first transition state in the aqueous cleavage of the Si-O bond of Si(CH3)2-O in the ring Si(CH3)2O(SiH2O)3 (a cluster model of a low-k organosilicate) by HF, 3 further explicit waters, etchant at 1 mol/L, associative path; at this point: Si-F forms and 2 H transfers | ωB97M-V/SMD//B3LYP-D4 | Si-O WBO (bond to leaving group) 0.63 | central Si atomic charge (IAO) 1.67 e | IAO charge q(O) of the leaving atom -0.98 e | Wiberg bond order of the Si–F bond being formed 0.31
wurtzite AlN with Er replacing Al at the 180° domain wall on (11-20), armchair IDB, charge state q = 0, defect coverage of 1 per 107 Å² of domain wall | LDA on r2SCAN+rVV10 geometries (remark: not checked against measurements) | defect–domain-wall binding energy (positive = attractive) 0.025 eV | abs(ΔE) between the two domains 0.000 eV
the aqueous cleavage of the Si-H bond of Si(SiH3)F2-H (a cluster model of silicon) by NH2O⁻, 3 further explicit waters, etchant at 1 mol/L, associative path | r2SCAN-D4/SMD//B3LYP-D4 (remark: this method missed its lab check) | Gibbs free energy of activation ΔG‡ at 25 °C for the greatest climb from the reactants or any previously reached minimum (whether or not on the path) 40.1 kJ mol⁻¹ | log10 of the pseudo-first-order Eyring rate constant per bond in s⁻¹ at 25 °C and 1 mol/L etchant 5.8
titanium-doped HfO2, orthorhombic, space group Pbcn (No. 60), 6.25% cation-site doping, polar-phase (001) in-plane lattice, ε∥ = +1%, this phase in its lowest-energy epitaxial orientation, single quasirandom Hf30Ti2O64 supercell | DFT (r2SCAN) (remark: not checked against measurements) | minimum pseudocubic lattice parameter 5.061 angstrom | second-longest pseudocubic lattice parameter 5.295 angstrom | largest of the three pseudocubic cell lengths 5.568 angstrom
TS1 (Si(OSiH3)F2-OSiH3 + H3PO4, Si–O cleavage, SiO2 cluster model, aq.), 2 further explicit waters, etchant at 1 mol/L, associative path; at this point: Si-O forms | ωB97M-V/SMD//B3LYP-D4 | Si-O WBO (bond to leaving group) 0.74 | central Si atomic charge (IAO) 2.00 e | IAO charge q(O) of the leaving atom -1.02 e | Wiberg bond order of the Si–O bond being formed 0.25
monoclinic HfO2 in P21/c, C on O's site next to Sr on Hf's site, charge -1, spin 1/2, on the O site with 3 Hf at a mean 2.08 Å, about C1 symmetry, nucleus: Sr with 6 O at 2.27 to 2.48 Å, part of the defect, 2.86 Å from the atom with the most spin | hybrid DFT (HSE06) | electric quadrupole coupling constant of strontium-87 70.1 MHz | asymmetry parameter η 0.34 | atomic spin population (Voronoi partitioning) 0.003 electrons | net s-electron spin within the atom's projector augmented-wave sphere -0.001 electrons | d contribution to the site's PAW-sphere spin magnetisation 0.001 electrons
alpha-Al2O3 in R-3c, no. 167, Ir in an interstitial position (Ir_i), charge 0, spin 1/2, about C1 symmetry, nucleus: Al with 4 O at 1.76 to 2.01 Å and 1 Ir at 2.18 Å, 2.18 Å from the atom with the most spin | hybrid DFT (HSE06) (remark: this charge is never the stable one; the isotropic part lacks core polarization) | smallest-magnitude principal component of A(²⁷Al) -55.5 MHz | aluminum-27 A-tensor principal value ranked second by magnitude -55.8 MHz | aluminum-27 A-tensor principal value with the largest magnitude -58.1 MHz
substitutional Hf replacing one Ti atom at a depth of 0.2 Å beneath the TiN(100) surface | BEEF-vdW on rescaled rev-vdW-DF2 geometries (remark: the same calculation in rev-vdW-DF2 missed its lab check on pure metals) | substitutional formation energy E_form (Hf supplied by solid hafnium, Ti removed to solid titanium) -0.22 eV | seg. energy (ref. like site at depth 4.2 Å, negative favors this site) -0.43 eV